DFT results

At the r2SCAN molecular dynamics level, the recoil ejection of O from the surface of chlorinated monoclinic HfO2(-111), with 2.3 terminal Cl and 6.9 bridging Cl per nm² (kick along the outward normal to the O atom, which has 4 O-Hf bonds to the surface and lies 3.14 Å below the highest atom, 1.31 nm² cell at 0 K, one trajectory after a recoil of 13.65 eV) shows a magnetic moment within the O's atomic spheres (at 4.25 fs) of 0.00 μB, a magnetic moment within the O's atomic spheres (at 8.78 fs) of 0.00 μB, a magnetic moment within the O's atomic spheres (at 13.02 fs) of 0.00 μB, a magnetic moment within the O's atomic spheres (at 19.13 fs) of 0.25 μB, a magnetic moment within the O's atomic spheres (at 26.32 fs) of 0.00 μB and a magnetic moment within the O's atomic spheres (at 32.56 fs) of 0.00 μB.